First-principles data

1T-HfS2-monolayer-supported Ni2 cluster, most favorable adsorption geometry found, cluster unreacted with the surface | r²SCAN+rVV10 (remark: this method missed its lab check) | binding energy per atom relative to isolated adatoms (positive = bound): -0.41 eV | energy to remove one atom from the cluster as an isolated adatom: -0.81 eV | energy per atom above the bulk-metal reference: 1.03 eV | E_b = (E_slab + n E_atom − E_cluster/slab)/n: 3.81 eV